With BEEF-vdW, we obtain for a (001) slab of copper zirconium telluride (Cu2ZrTe3) (#12) (film thickness 7.1 Å) a density of states within about 0.2 eV of the Fermi level of 0.123 states/eV per atom.